Computed values

crystal & space group & system & functional & calculated max. energy gap near EF [eV] & calculated energy separation between the highest filled and lowest empty states [eV] \\
\hline
ScAlO3 & R3c & neutral Al vacancy, 40-atom cell & LAK & 4.876 & 0.112 \\